Calculated properties

CeRu4P12 (space group Im-3), (211) surface, ending in half a plane of P over P and CeRu2; DFT-r2SCAN; work function φ: 4.2 eV
Al4GeIr (space group I41/amd, no. 141), (001)-oriented surface, top layer 4 Al, then IrGe; DFT-r2SCAN; work function φ: 4.4 eV
LuNi2Si2 (space group I4/mmm), (103) surface, ending in Ni over Si; DFT-r2SCAN; work function φ: 4.3 eV
CoFe7 (space group C2/m, no. 12), (001)-oriented surface, top layer Fe, then Fe, Fe and Co; DFT-r2SCAN; work function φ: 3.9 eV